DFT results

Within DFT (r2SCAN), Al5RhSc in P4/mmm is found to have a Sc-3d N(E_F) per eV per Sc atom of 0.57, a Rh-4d N(E_F) per eV per Rh atom of 0.28 and an Al-3p N(E_F) per eV per Al atom of 0.20.